First-principles data

crystal, case, method, remark, energy change on ligand uptake [eV]
"fluorinated m-HfO2(-111), F areal density 18.3 × 10¹⁴ cm⁻²", "reaction Hf(C2H5)3* + F* + C2H6(g) → Hf(C2H5)4* + HF(g) at a top Hf atom (originally bonded to 6 F; already out on the surface, 6.3 Å from its lattice site), in a rebuilt form of the surface, 1.31 nm² cell", HSE06-D3(BJ)//r²SCAN+rVV10, "not checked against measurements; includes a rearrangement of the surface; the surface has many rebuilt forms, and lower ones may exist; the surface is metastable, as it has a lower form", 3.00